Simulation summary

[HSE06] La2MgGeO6 [R-3], Zr on La's site: transition level above valence band (+1/0) = 4.97 eV, transition level below conduction band (+1/0) = 1.02 eV, transition level above valence band (0/-1) = 5.30 eV, transition level below conduction band (0/-1) = 0.70 eV, transition level above valence band (-1/-2) = 5.60 eV, transition level below conduction band (-1/-2) = 0.39 eV